| Crystal | System | Functional | Remark | Impurity segregation energy at the most favourable site with respect to a substitutional lattice site in bulk NiAl (negative = exothermic) [eV] |
|---|---|---|---|---|
| W substituting for Ni at the Σ3 (111)[1-10] symmetric tilt grain boundary in CsCl-type NiAl | one solute atom per 0.57 nm² | r²SCAN | not checked against measurements | -0.50 |